substitutional Co on the Al sublattice at the (211) twin boundary in θ-CuAl2, most favorable segregation site, 1 solute per 0.74 nm² by r²SCAN → closest Co-Al separation at the solute atom 2.41 angstrom, closest Co-Cu separation at the solute atom 2.66 angstrom, q_Bader of the Co solute -1.67 e, Hirshfeld-projected local moment on the Co impurity atom 0.89 μB, site volume of the Co solute from Voronoi tessellation 14.4 Å3
BH3 on Mo(110) with 2.9 preadsorbed (CH3)3CN per nm², A = 1.75 nm² by RPBE//rev-vdW-DF2 (remark: the same calculation in rev-vdW-DF2 missed its lab check on clean surfaces; the clean surface's cell may differ in width) → change in E_ads with respect to the pristine surface (positive = less strongly bound) 0.40 eV
cubic silicon (Si) (Fd-3m, cubic), (211) cleavage, a cut that shares one atomic plane's atoms between the two sides, reconstructed in a cell of 3.85 × 18.84 Å by HSE06 on r²SCAN geometries (remark: not checked against measurements; may depend on the slab's thickness; the slab may have begun to change phase, so it may depend on the thickness) → Griffith work of fracture after relaxation (both fracture surfaces together, lowest-energy structure identified by r2SCAN) 3.05 J m⁻²
bare cobalt(0001), HfCl4 adsorbed on a full inhibitor layer of aniline (bound by aniline → C6H6N* + ½ H2; 2.0 per nm²), supercell area of 1.47 nm² by r²SCAN+rVV10 (remark: not checked against measurements; the inhibitors move aside, over an unknown barrier) → energy change on adsorption of the intact molecule (negative if bound) -2.12 eV
zincblende silicon carbide, vacancy on the Si sublattice (VSi), 3C polytype, charge -1, spin 3/2, about Td symmetry, nucleus: Si with 4 C at 1.88 to 1.89 Å, 4.73 Å from the atom with the most spin, mean of 12 alike by PBEsol on HSE06 geometries (remark: the isotropic part lacks core polarization) → A_iso(²⁹Si) 0.56 MHz, ²⁹Si anisotropic hyperfine parameter b (with A∥ = a + 2b) -0.05 MHz
gaseous FeCl2(CO)2, name: dicarbonyldichloroiron by B2GP-PLYP-D3(BJ)//ωB97X-D3(BJ) (remark: not checked against measurements; a ground state's spin is unsure) → IE_ad 9.01 eV
AlH2/γ-TiAl(110) (Al-terminated) by optB88-vdW//rev-vdW-DF2 (remark: the same calculation in rev-vdW-DF2 missed its lab check; some starts fell apart, so it may be short-lived) → formation energy with respect to solid Al and gas-phase H2 -0.57 eV
InGaZnO4 in a low-density amorphous state at 5.24 g/cm³, In atom (bonded to 6 O; 3.98 Å from the defect) at an O vacancy holding two H (charge 0; as two H on metals; the missing O was bonded to 1 In, 1 Ga and 1 Zn; nearest metals Ga at 1.7 Å, Zn at 1.8 Å, In at 2.7 Å, Zn at 2.8 Å and In at 3.5 Å) by r²SCAN (remark: such values missed their lab check, which had only other elements; a learned potential made the glass) → nuclear quadrupole interaction constant C_Q(¹¹⁵In) -149 MHz, ηQ 0.48
the gas-phase dissociative ionization e⁻ + ZrCl(NH2)3 → ZrCl(NH2)2 + NH2⁺ + 2 e⁻ by ωB97M-V//ωB97X-D3(BJ) (remark: not checked against measurements) → thermochemical threshold at 0 K 15.37 eV
BN (F-43m), interstitial Cu, charge -1, no free-carrier scattering by HSE06 (partly with r²SCAN force constants) + T-matrix and Boltzmann transport (remark: the same calculation in r2SCAN missed its lab check on dopants that give free carriers; the defect's scattering is probably a little low; from a small supercell, whose images affect the defect strongly) → defect concentration giving ΔκL/κL,0 = −10% at 300 K 1.6e+18 per cm³, defect concentration giving ΔκL/κL,0 = −50% at 300 K 2.8e+19 per cm³
C15 Al2Lu by GGA-PBEsol (remark: not checked against measurements) → Sharvin conductance per unit area through the (001) plane 0.525 ×10¹⁵ S/m², Sharvin conductance per unit area through the (110) plane 0.542 ×10¹⁵ S/m², Sharvin conductance per unit area through the (111) plane 0.550 ×10¹⁵ S/m², average Sharvin conductance per unit area over all plane orientations 0.539 ×10¹⁵ S/m²
a-In–Ga–Zn–O with cation ratio In:Ga:Zn = 1:1:4, O atom (bonded to 3 Zn; 3.13 Å from the defect) at an O vacancy holding one H (charge -1; as H on metal; the missing O was bonded to 1 In, 1 Ga and 2 Zn; nearest metals Zn at 1.6 Å, In at 1.6 Å, Zn at 2.1 Å, Zn at 2.4 Å and Ga at 2.9 Å) by HSE06 on r²SCAN geometries (remark: such values missed their lab check; a learned potential made the glass; it may ionize in a larger cell; metals trap two of the electrons, and in HSE06 such forms are almost never as stable as charge +1) → electric quadrupole coupling constant C_Q of the O-17 nucleus 3.40 MHz
Pt2Al3 (P-3m1), jump of one host Pt atom into a neighboring Pt vacancy, 2.98 Å jump with fractional vector 0.33, 0.67, -0.33 by PBEsol + a wind-force scattering model (remark: the same calculation in r2SCAN missed its lab check; its sign is often wrong in transition metals) → wind effective valence times resistivity, K, with the current parallel to the atomic jump (negative sign for a wind force along the electron flow) -445 micro-ohm cm
SiCl4 adsorbed on Si-terminated CoSi2(111) by r²SCAN+rVV10//rev-vdW-DF2 (remark: the same calculation in rev-vdW-DF2 missed its lab check) → E_ads (negative if bound) -0.42 eV, formation energy taking HCl(g), SiH4(g) and H2(g) as reference states -3.74 eV
amorphous In-Zn oxide (In:Zn = 1:2), O atom (bonded to 3 In and 1 Zn; 3.31 Å from the defect) at interstitial H (charge +1; as a hydroxyl; nearest metals Zn at 2.5 Å, Zn at 2.6 Å, In at 2.6 Å, In at 2.6 Å and Zn at 2.8 Å) by HSE06 on r²SCAN geometries (remark: such values missed their lab check; a learned potential made the glass) → electric quadrupole coupling constant C_Q of the O-17 nucleus 2.23 MHz
loss of one Cl atom from adsorbed SiBr3Cl to the surface, forming SiBr3* and Cl*, on Si-terminated TaSi2(10-12) by harmonic transition-state theory on r²SCAN+rVV10//rev-vdW-DF2 (remark: the same calculation in rev-vdW-DF2 missed its lab check on barriers; only an estimate, as no saddle converged) → 200 °C forward rate constant, log10(k/s⁻¹) 4.6, 300 °C forward rate constant, log10(k/s⁻¹) 5.9, 400 °C forward rate constant, log10(k/s⁻¹) 6.9, 300 °C reverse rate constant per site at unit coverages, log10(k/s⁻¹) -4.7, log10 γ at 300 °C, γ = reaction probability per gas-surface collision -6.9
isolated neutral K–Fe diatomic system, lowest electronic state found, unrestricted calculation by scalar-relativistic r²SCAN → expectation value of S² at a separation of 0.5 Å 0.76, expectation value of S² at a separation of 0.6 Å 0.75, expectation value of S² at a separation of 0.7 Å 0.75, expectation value of S² at a separation of 0.8 Å 0.75, expectation value of S² at a separation of 0.9 Å 0.75, expectation value of S² at a separation of 1 Å 0.75
cyclo[C(CHCH)CHCHCHCH]_ad + O_ad → cyclo[C(CHC)CHCHCHCH]_ad + OH_ad on the (10-11) surface of Ru by rev-vdW-DF2 → stretched C-H bond length in the TS geometry (bond breaking) 1.31 angstrom, H-O separation at the saddle point for the nascent bond 1.35 angstrom, TS imaginary mode frequency with a frozen slab (absolute value) 1344 cm⁻¹, net Bader charge of the adsorbate at the transition state -1.46 e, ZPE difference between transition state and initial state -0.14 eV
cyclo[CH2CH2CH2CHCHCH]* → chd* + H* on Rh(111), chd: 1,3-cyclohexadiene by r²SCAN+rVV10//rev-vdW-DF2 (remark: not checked against measurements; the slab's lower magnetic state isn't used) → ΔEr (each adsorbed species calculated separately) -0.29 eV
SiMe2(NMe2)2 adsorbed on bare Ni(111), adsorbed as the whole molecule, 1.20 per square nanometre by r²SCAN+rVV10 → q_ads (Bader, net) 0.02 e, adsorbate-induced work-function shift, Δφ -2.14 eV, adsorbate spin magnetic moment from Hirshfeld partitioning (absolute value) 0.04 μB
a 6-atom Sb cluster on bare monoclinic HfO2(-111), lowest form found, unreacted with the surface by HSE06+D3(BJ)//r²SCAN+rVV10 (remark: the same calculation in r2SCAN+rVV10 missed its lab check; a larger cell may hold a lower, longer shape) → cluster binding energy per atom vs. separated adatoms on the surface (positive = bound) 1.35 eV, Eb = (E_slab + n E_atom − E_cluster/slab)/n 2.74 eV, fragmentation energy into adsorbed clusters of 4 and 2 atoms 1.25 eV
Σ49 (853)[-111] symmetric tilt grain boundary in fcc Ir by r²SCAN (remark: this method missed its lab check) → grain-boundary energy γGB 1.638 J m⁻², excess volume per unit area 0.30 angstrom
bare W(110), bis(ethylcyclopentadienyl)ruthenium adsorbed on a full inhibitor layer of butylphosphonic acid (bound by BuPO3H2 → PC4H10O3* + ½ H2; 5.4 per nm²), less one molecule per cell,, 1.48 nm² cell, gas at 10 Pa by transition-state theory on rev-vdW-DF2//r²SCAN+rVV10 (remark: not checked against measurements; the reference layer relaxed to a lower form; with estimated vibrations) → log10(equilibrium coverage) of the molecularly adsorbed species at 250 °C, as a fraction of sites and with reactions neglected -10.4
beta-silicon nitride, Si-site As (AsSi), total spin moment of 1 μB in the -4 charge state and 0 μB in the -5 charge state by DD-r²SCAN (remark: it has rearranged away from the named sites; one charge is never the lowest (negative U); an unsure charge correction; the carrier changes its orbital on the way; such barriers missed their lab check, and real ones can be far lower) → ΔEb for electron capture, q = -4 (classical, from potential energy curves along the configuration coordinate) 0.05 eV, activation barrier for capture of an electron at charge -4, Marcus model 0.01 eV